Simulation summary

PBEsol ΔSCF on r²SCAN+rVV10 geometries run on β-Si3N4(0001) with 6.0 NH2 and 6.0 NH per nm², C atom (in CH3O3S, which has no bond to the surface; bonded to 3 H and S) of reacted MeSO3H (split into CH3O3S (with no bond to the surface) and H (on N)), coverage 0.67 per nm² (remark: not checked against measurements; other products may be lower) finished: C 1s CLS (ref.: C bonded to 3 H and S in MeSO3H gas) = -2.56 eV
r²SCAN+rVV10//rev-vdW-DF2 run on CH3NCH2* → CH2NCH2* + H* on Al/Co-terminated CoAl(110) (remark: the same calculation in rev-vdW-DF2 missed its lab check; the slab's lower magnetic state isn't used) finished: activation barrier relative to the adsorbed reactant = 0.81 eV, transition-state level on the energy profile, with the gas-phase reactant as zero = -1.55 eV
optB88-vdW//r²SCAN+rVV10 run on bare TiN(100), reaction SiPh(OMe)3 → C9H13O3Si* + H* (by C-H scission, with the H going to the surface's N; SiPh(OMe)3 = trimethoxy(phenyl)silane), 1.16 nm² cell (remark: r2SCAN+rVV10 missed its lab check on barriers; crowded by its periodic images) finished: energy barrier with respect to the adsorbed state = 1.44 eV
DFT-HSE06 run on diamond cubic Si (Fd-3m, No. 227), Zn(Si)–Zn(Si), charge 0, spin 1, about D3d symmetry, nucleus: Si with 4 Si at 2.36 Å, 4.42 Å from the atom with the most spin, mean of 6 alike (remark: the ground state is unsure; probably depends on the cell's size) finished: local spin population from Voronoi analysis = 0.002 electrons, p contribution to the site's PAW-sphere spin magnetisation = 0.001 electrons
r²SCAN on HSE06 geometries run on β-Ga2O3 (C2/m, No. 12), N(O), charge +2, spin 1/2, on the O site with 3 Ga at a mean 1.91 Å, about C1 symmetry, nucleus: O with 3 Ga at 1.82 to 1.94 Å, 2.84 Å from the atom with the most spin finished: ¹⁷O nuclear quadrupole coupling e²Qq/h = 6.48 MHz, local spin population from Voronoi analysis = 0.020 electrons
B2GP-PLYP-D3(BJ)//ωB97X-D3(BJ) run on gaseous WCl3(NH2), name: amidotrichlorotungsten (remark: the singlet is spin-contaminated, so the true gap is probably about twice this) finished: singlet–triplet splitting ΔE_ST (singlet minus triplet, no ZPE) = 0.24 eV
DFT-HSE06 run on ordered Hf0.5Zr0.5O2 (P2_1, No. 4), C(Hf), alloy with an ordered atomic arrangement (remark: the host's gap may be too narrow) finished: (0/-2) thermodynamic transition level above the valence band edge = 4.30 eV, (0/-2) thermodynamic transition level below the conduction band edge = 1.44 eV, (-2/-4) thermodynamic transition level above the valence band edge = 4.93 eV, (-2/-4) thermodynamic transition level below the conduction band edge = 0.82 eV
r²SCAN+rVV10 run on amorphous HfO2 surface bearing 6.7 OH groups per nm², reaction OH* + BuCCH → C6H9* + H2O (BuCCH = 1-hexyne), 1.19 nm² surface unit cell (remark: this method missed its lab check on barriers; one patch of a glass that a learned potential made) finished: energy barrier with respect to the adsorbed state = 1.02 eV, transition-state energy referenced to the reactants at infinite separation = 0.02 eV
r²SCAN+rVV10 run on H adsorbed on clean Ru(0001), coverage 7.9 nm⁻², surface unit cell of 0.76 nm² (remark: from a provisional projection) finished: ICOHP_avg(H–Ru) for fcc-hollow H adatoms each bound to 3 Ru = -1.60 eV, H–Ru bond order ⟨ICOBI⟩ for added H with 3-fold Ru coordination in an fcc hollow = 0.23
r²SCAN+rVV10 run on lead-doped Hf0.5Zr0.5O2 in the polar Pca2_1 phase, Pb on 9.38% of cation sites with compensating V_O on 4.69% of O sites, zero stress, one Zr15Hf14Pb3O61 SQS supercell, best unconstrained minimum-energy path found for switching 32 f.u. (remark: not checked against measurements) finished: polarisation switching barrier = 41.3 meV per formula unit
DFT-r2SCAN run on the Σ21 (4-21)[11-2] symmetric tilt grain boundary in fcc Au finished: shortest Au–Au interatomic distance = 2.74 angstrom
r²SCAN+rVV10 run on 3.12 cat.% Y + 3.12 cat.% Sc co-doped tetragonal HfO2 (P42/nmc) with compensating O vacancies on 1.56% of O sites, stress-free, Hf30YScO63 SQS supercell, one configuration (remark: this method missed its lab check; the tetragonal cell is distorted, and is tetragonal only on average) finished: energy relative to the polar orthorhombic Pca2_1 phase = 40.3 meV per formula unit
LAK ΔSCF on r²SCAN geometries run on InGaZnO4 quenched into the amorphous state at 270 K ps⁻¹, In atom (with a share of the trapped electrons; neighbours O at 2.09, 2.22, 2.25 and 2.26 Å; nearest metal In at 2.68 Å; 2.05 Å from the defect) at an O vacancy (charge 0; the missing O was bonded to 3 In and 1 Ga; nearest metals In at 1.5 Å, In at 2.1 Å, In at 2.4 Å, Ga at 2.8 Å and In at 3.7 Å) (remark: not checked against measurements; a learned potential made the glass) finished: core-electron binding energy shift ΔCEBE of In 3d from the In mean in the defect-free film = -0.08 eV
DD-RSH-CAM run on β-MoSi2 (P6222), interstitial Ag (remark: a charge may not be stable; a lower state may be missing; a further charge may be stable; this method missed its lab check) finished: most positive stable charge state = 1 e, lowest stable charge state q = -1 e
HSE06//r²SCAN+rVV10 run on 2×1 dimer-reconstructed (100) face of Si0.5Ge0.5, with one Cl bonded to each dimer atom, once it has adsorbed 0.8 × 10¹⁴ O cm⁻², surface unit cell of 1.23 nm² (remark: a rebuilt layer, which a real surface needn't reach; one random arrangement of the alloy; r2SCAN+rVV10 missed its lab check on level shifts) finished: ΔV_vac relative to the unmodified surface, referenced to the bulk-like potential in the slab interior = 0.01 eV
DFT-r2SCAN run on the asymmetric 24.7° tilt grain boundary about [110], (-6 6 5)/(-7 7 1) in CsCl-type NiAl (remark: a lower structure may exist) finished: interface excess volume per area = 0.37 angstrom, shortest Al–Al interatomic distance = 2.60 angstrom, minimum Al-Ni distance = 2.26 angstrom, shortest Ni–Ni interatomic distance = 2.33 angstrom
RPBE//r²SCAN+rVV10 run on 4H-SiC(0001), with one H on each top Si atom, after adsorbing 2.0 HCl per nm², reaction HCl(g) → HCl(surface, split or whole), surface unit cell of 0.98 nm² (remark: r2SCAN+rVV10 missed its lab check on metals; a rebuilt layer, which a real surface needn't reach; on the hexagonally stacked one of this polytype's two terraces) finished: coverage-averaged reaction energy, 0 → this coverage = -0.11 eV, mean energy change of the reaction on going from 1.0 nm⁻² to this coverage = -1.00 eV
DFT-r2SCAN run on face-centered cubic Al, r2SCAN-optimized geometry finished: areal ballistic conductance for transport normal to the (001) plane = 1.47 ×10¹⁵ S/m², areal ballistic conductance for transport normal to the (110) plane = 1.37 ×10¹⁵ S/m², areal ballistic conductance for transport normal to the (111) plane = 1.40 ×10¹⁵ S/m²
ωB97X-D3(BJ) run on gaseous Se(vinyl)Cl, name: chloro(vinyl)selenium finished: Hirshfeld charge of the selenium atom = 0.13 e, Hirshfeld partial charge on the CH=CH2 group = -0.05 e, Hirshfeld charge of the chlorine atom = -0.08 e
B2GP-PLYP-D3(BJ)//ωB97X-D3(BJ) run on gaseous TiCl3(OSiH3), name: trichloro(siloxo)titanium (remark: not checked against measurements; the ion is at best metastable) finished: adiabatic IP = 10.79 eV
transition-state theory on r²SCAN+rVV10 run on hydroxylated m-ZrO2(-111) slab carrying 4.5 bridging OH per nm², dimethylbis(methylcyclopentadienyl)hafnium adsorbed, 1.33 nm² surface unit cell (remark: not checked against measurements) finished: Arrhenius parameter E_a of molecular desorption at 250 °C = 1.01 eV, log10 of the pre-exponential for desorption of the adsorbed molecule without reaction, in s⁻¹, at 250 °C = 17.9, log10 of the rate constant for non-dissociative desorption in s⁻¹ at 150 °C = 5.8, log10 of the rate constant for non-dissociative desorption in s⁻¹ at 250 °C = 8.1, log10 of the rate constant for non-dissociative desorption in s⁻¹ at 350 °C = 9.7, log10 of the rate constant for non-dissociative desorption in s⁻¹ at 450 °C = 10.8
r²SCAN+rVV10 run on AlN(10-10), with one F on each top Al and one H on each top N, after adsorbing 8.6 HF per nm², removal of one surface atom as NH3(g), surface unit cell of 0.93 nm² (remark: not checked against measurements; a rebuilt layer, which a real surface needn't reach; an upper bound) finished: energy required for removal at the least strongly held site found, any ligands being taken from the surface = 1.73 eV
ωB97M-V/SMD//B3LYP-D4 with 12 explicit outer waters run on S2O3²⁻ binding to [In(H2O)6]³⁺ in water to give [In(S2O3)(H2O)5]⁺ with release of H2O, ligand, in any protonation state: thiosulfate (remark: this method missed its lab check; the method's mean absolute error on like measurements is 1.8 log units; a structure keeps a stray imaginary mode) finished: lg K for complex formation at 25 °C = 4.1, standard reaction Gibbs energy at 25 °C = -23.1 kJ/mol
HISS run on interstitial hydrogen near the Si3N4/Si(001) heterointerface, 1.3 Å inside a-Si3N4 from interface 2, coordinated by 1 N (q = +1) or 1 Si (q = -1) (remark: one site in one model; a lower state of another sort isn't counted; the defect moves or rebonds away from this site; its depth differs with its charge; the same calculation in HSE06 missed its lab check) finished: spacing of the (q/q−1) and (q+1/q) charge transition levels, U_eff = ε(q/q−1) − ε(q+1/q), at q = 0 = -3.13 eV